amorphous Si3N4 with 4.3 NH2 and 4.3 NH per nm², inhibitor layer of pinacolborane (bound by HBpin + H* → BC6H12O2* + H2), 1.16 nm² cell; r²SCAN+rVV10 (remark: this method missed its lab check on layers' densities and losses; one patch of a glass that a learned potential made; the slab has a lower form); saturation uptake per unit area, until sites run out or further molecules gain over 0.5 eV less than the first: 1.7 molecules per nm²
amorphous Al2O3 with 7.2 OH per nm², inhibitor layer of pyrrole (bound by pyrrole + OH* → C4H4N* + H2O), 1.11 nm² cell; ωB97M-V//r²SCAN+rVV10 (remark: r2SCAN+rVV10 missed its lab check on layers' densities and losses; one patch of a glass that a learned potential made; sensitive to the site; the slab has a lower form; this layer may not form); saturation uptake per unit area, until sites run out or further molecules gain over 0.6 eV less than the first: 2.7 molecules per nm²
dried a-SiO<sub>2</sub> with strained, exposed Si sites and 1.4 free OH/nm², inhibitor layer of (dimethylamino)trimethylsilane (bound by SiMe3(NMe2) → SiC3H9* + C2H6N*, opening a bond of the surface), 1.45 nm² cell; ωB97M-V//r²SCAN+rVV10 (remark: r2SCAN+rVV10 missed its lab check on layers' densities and losses; one more molecule would fit; one patch of a glass that a learned potential made; the slab has a lower form); saturation uptake per unit area, until sites run out or further molecules gain over 1.0 eV less than the first: 0.7 molecules per nm²
pristine Cu(111), inhibitor layer of methoxytrimethylsilane (bound by SiMe3(OMe) → SiC4H11O* + ½ H2), 1.48 nm² cell; r²SCAN+rVV10 (remark: this method missed its lab check on layers' densities and losses; the full layer is bonded otherwise than a lone molecule; the full layer is unfavourable at 200 °C and 100 Pa; this layer may not form); saturation uptake per unit area, until sites run out or further molecules gain over 0.5 eV less than the first: 2.7 molecules per nm²